Calculated properties

Formula  Space group  Case  Theory  Result
Mo-Al compound Mo2Al3  I4/mmm  on the lattice of Ru2Al3  DFT-PBE  density of states within about 0.2 eV of the Fermi energy 0.759 states/eV per atom; directionally averaged bare plasma frequency 5.426 eV; intraband plasma energy for polarisation parallel to the basal plane 6.041 eV; ωp ∥ c 3.918 eV; orientation-averaged ρλ product 7.779 10⁻¹⁶ Ω m²; (ρλ)_ab 6.356 10⁻¹⁶ Ω m²
Ag-Sn-Bi compound Ag6SnBi  Pmm2  -  PBE+D3  density of states within about 0.2 eV of the Fermi energy 0.261 states/eV per atom